With DFT-r2SCAN, we obtain for MoN₃Th₂ in No. 71 a mass density of 10.96 g/cc, a decomposition energy (negative if stable) of 81 meV/atom, an E_coh of 6.74 eV/atom and a total density of states (TDOS) at EF of 0.35 per eV per atom.

As measured, PbSeO4 (P21/c) has a density of 6.37 g/cm³ (293 K). With r2SCAN+rVV10, we obtain for PbSeO4 in C2/c a mass density of 6.86 g/cc, a decomposition energy (negative if stable) of -103 meV/atom and an E_coh of 3.95 eV/atom.

Calculations on CuMoO₄-III in No. 2 with DFT-r2SCAN yield a mass density of 5.56 g/cc, a decomposition energy (negative if stable) of -7 meV/atom and an E_coh of 5.13 eV/atom.

Calculations on Au5Bi2Sb4 in C2/c with r2SCAN+D4 yield a mass density of 11.37 g/cc, a decomposition energy (negative if stable) of 52 meV/atom and a total density of states (TDOS) at EF of 0.41 per eV per atom.

With r2SCANh, we obtain for Ca₁₆O₄₈TeTi₁₅ in No. 2 (without spin polarization) a mass density of 4.17 g/cc.

Calculations on Ga₃₇Ti₉V₉Zn₁₇ in No. 71 with DFT-r2SCAN yield a mass density of 7.18 g/cc, a decomposition energy (negative if stable) of 73 meV/atom, an E_coh of 3.24 eV/atom and a total density of states (TDOS) at EF of 0.39 per eV per atom.

Calculations on Cu5CdSi8O20(OH)4 in P1 with r2SCAN+U+rVV10 yield a mass density of 3.78 g/cc and a decomposition energy (negative if stable) of 24 meV/atom.

In experiments on BN (P63/mmc), the density is 2.2 g/cm³ (hexagonal). Calculations on h-BN in No. 194 with r2SCAN+D4 yield a mass density of 2.31 g/cc and a decomposition energy (negative if stable) of -1227 meV/atom.

Calculations on Mg₃OSi in No. 15 with r2SCAN+rVV10 yield a mass density of 2.03 g/cc, a decomposition energy (negative if stable) of 155 meV/atom and an E_coh of 3.80 eV/atom.

With DFT-r2SCAN, we obtain for Ni₅Pd₃ in No. 123 a mass density of 10.36 g/cc, a decomposition energy (negative if stable) of 48 meV/atom, an E_coh of 4.41 eV/atom and a total density of states (TDOS) at EF of 1.10 per eV per atom.

With r2SCANh, we obtain for BiO₄₀RhSn₁₄Ti₄ in No. 2 a mass density of 6.66 g/cc.

With r2SCAN+rVV10, we obtain for CuNbSe₂ in No. 186 a mass density of 7.00 g/cc, a decomposition energy (negative if stable) of 59 meV/atom and an E_coh of 4.77 eV/atom.